First-principles data

1. Al(CH3)3 on the (110) surface of molybdenum precovered with 4.5 N(CH3)2 species per nm², A = 1.12 nm²: optB88-vdW//rev-vdW-DF2 (remark: the same calculation in rev-vdW-DF2 missed its lab check on clean surfaces; an adsorbed state may be short-lived; it binds differently on the clean surface) adsorption energy relative to that on the clean surface (positive = destabilized) 1.16 eV
2. amorphous In-Ga-Zn-O (In:Ga:Zn = 10:1:1), O atom (neighbours Ga at 1.82 Å (which has 4 O), In at 2.08 Å (4 O), In at 2.17 Å (5 O); 2.42 Å from the defect) at an O vacancy (charge +2; the missing O was bonded to 3 In and 1 Ga; nearest metals Ga at 2.2 Å, In at 2.3 Å, In at 2.8 Å and Ga at 3.9 Å), 1 eV broadening, energies calibrated against the measured ZnO peak: LAK with a full core hole on r2SCAN geometries (remark: not checked against measurements; a learned potential made the glass; includes a lasting rearrangement of the glass) oxygen K-edge photoabsorption cross section at peak 1 of 2 0.88 Mb, O K-edge absorption cross section at the 2nd of 2 peaks 0.95 Mb
3. vitreous GeSe2, one He atom, deepest energy well in a single cell, centered 3.28 Å from the closest atom of the undisturbed matrix, with a closest contact of 3.29 Å between He and Se: r2SCAN on r2SCAN+rVV10 geometries (remark: not checked against measurements; a learned potential made the glass) solution energy E_sol (gas-phase reference, negative = bound) 0.02 eV
4. HfO2, Hf knock-on, baddeleyite-type P2_1/c (a < b < c, β = 99°), 7-fold coordinated by O, 192 atoms, T = 0 K, PKA direction ~3° from a bond line, aimed toward the bonded atom, 3° from the direction toward a bonded neighbour, 112° from c, passing 0.2 Å from the O atom 2.0 Å ahead, one run at E_PKA = 51.4 eV: r2SCAN molecular dynamics displacement of the primary knock-on atom from its lattice site at 8.86 fs 0.64 angstrom, displacement of the primary knock-on atom from its lattice site at 13.08 fs 0.91 angstrom, displacement of the primary knock-on atom from its lattice site at 18.78 fs 1.23 angstrom, displacement of the primary knock-on atom from its lattice site at 27.5 fs 1.66 angstrom, displacement of the primary knock-on atom from its lattice site at 41.27 fs 2.13 angstrom, displacement of the primary knock-on atom from its lattice site at 62.6 fs 2.59 angstrom
5. hydroxylated (101) face of α-cristobalite SiO2 with 4.9 OH nm⁻² present as single silanols, band of the C-O stretch of CO bonded to Ru (the higher in wavenumber of 2 such; one mode per cell) at the reacting site after the step Ru(chd)(CO)3 → Ru(chd)(CO)2* + CO (chd = 1,3-cyclohexadiene), simulation cell of 1.6 nm²: r2SCAN+rVV10 (remark: the product may have lower forms) bond length averaged over the stretching bonds 1.163 angstrom, Cartesian interatomic force constant along the bond 90.8 eV/Å²
6. amorphous InGaZnO4, O atom (neighbours Ga at 1.91 Å (which has 3 O), Zn at 1.97 Å (4 O), In at 2.20 Å (6 O), Zn at 2.24 Å (5 O); 2.88 Å from the defect) at an O vacancy holding one H (charge -1; as H on metal; the missing O was bonded to 1 In, 1 Ga and 1 Zn; nearest metals Zn at 1.7 Å, In at 1.9 Å, Ga at 2.3 Å, Ga at 2.6 Å and Ga at 3.1 Å): HSE06 ΔSCF on r2SCAN geometries (remark: not checked against measurements; a learned potential made the glass; it may ionize in a larger cell; metals trap two of the electrons, and in HSE06 such forms are almost never as stable as charge +1; without the cell's charged background, about 0.2 eV higher per unit of positive charge) O 1s binding energy relative to the average for oxygen in the defect-free film -0.11 eV
7. As vacancy near the interface of Al2O3 on an As-terminated GaAs(001) surface, 3.6 Å into the GaAs from interface 1, the upper As-terminated (001) face of GaAs against Al2O3, at a site bonded to 4 Ga, Fermi level at the VBM of GaAs, against grey As: DFT-r2SCAN (remark: one site in one model; includes a wider rearrangement of the stack; the defect moves or rebonds away from this site; not checked against measurements) ΔEf, charge state +1 2.69 eV
8. an extra La atom in amorphous W39Si23N38, relaxed from the largest voids, mean over sites: RPBE on r2SCAN geometries (remark: the same calculation in r2SCAN missed its lab check; a learned potential made the glass; the glass settled further at some sites; some hops end in hardly any well; an estimate, as the glass settled further at some sites; single hops understate the barrier to diffusion) E_sol at the saddle point of the easiest hop, referenced to bulk La 1.49 eV